- rutile SnO2 (P42/mnm), interstitial O, charge 0, atom: Sn with 7 O at 2.01 to 2.20 Å, 2.2 Å from the defect: r2SCAN ΔSCF (remark: such values missed their lab check, which had only other elements) Sn 3d core-level shift relative to the perfect crystal 0.20 eV, initial-state term of ΔEB(Sn 3d) (defective minus perfect crystal) 0.19 eV, final-state term of the Sn 3d CLS (referenced to the defect-free bulk) 0.01 eV
- diamond cubic silicon, Se_Si–Sn_Si, charge +2, atom: Sn with 3 Si at 2.53 Å and 1 Se at 2.74 Å, part of the defect: PBEsol ΔSCF on r2SCAN geometries (remark: such values missed their lab check, which had only other elements; one k-point can split like atoms by about 0.3 eV; less sure, as charge may have moved towards the hole) Sn 3d core-level shift with respect to Sn_Si in the 0 charge state 1.18 eV